{"formula": "cubic NbIrCuAl intermetallic", "sg": "F-43m", "case": "on the lattice of NbCoCuAl", "xc": "r²SCAN-L", "mean density of states in a window of roughly ±0.2 eV centred on EF [states/eV per atom]": 0.239, "average band velocity magnitude at EF [10⁵ m/s]": 1.790}
{"formula": "La4Pd2Zn2BC", "sg": "I4/mmm", "case": "-1.2% uniaxial strain along [100]", "xc": "PBEsol", "cell volume per atom [Å³ per atom]": 22.4}
{"formula": "MoMn2Al", "sg": "Fm-3m", "xc": "HSE06", "remark": "doubtful: it includes the strain energy of another functional's geometry", "formation energy from the elements [eV per atom]": -0.01}
{"formula": "half-Heusler ZrCoAs", "case": "+2.4% biaxial strain in the (001) plane, other dimensions held", "xc": "HSE06", "remark": "without LO-TO splitting", "ω_max(Γ) [cm-1]": 242}
{"formula": "hexagonal Lu2NS", "sg": "P6_3/mmc", "xc": "HSE06", "mean density of states in a window of roughly ±0.2 eV centred on EF [states/eV per atom]": 0.282}
{"formula": "cubic MgHfCuZn intermetallic", "sg": "F-43m", "xc": "optPBE-vdW", "C44 [GPa]": 67.53, "direction-averaged Drude plasma frequency [eV]": 5.290, "ρ0λ averaged over transport directions [10⁻¹⁶ Ω m²]": 11.59, "Poisson's ratio (Voigt–Reuss–Hill average)": 0.284, "longitudinal sound speed in the polycrystalline material [km s⁻¹]": 4.402, "transverse sound velocity vt of the polycrystalline aggregate [km s⁻¹]": 2.417}
{"formula": "trigonal lithium lanthanum antimonide Li3LaSb2", "sg": "P-3m1", "xc": "HSE06", "remark": "without LO-TO splitting", "ω_max(Γ) [cm-1]": 373}
{"formula": "orthorhombic RuRh3 intermetallic", "sg": "Pmmm", "xc": "rSCAN", "mean density of states in a window of roughly ±0.2 eV centred on EF [states/eV per atom]": 1.089, "average band velocity magnitude at EF [10⁵ m/s]": 4.731}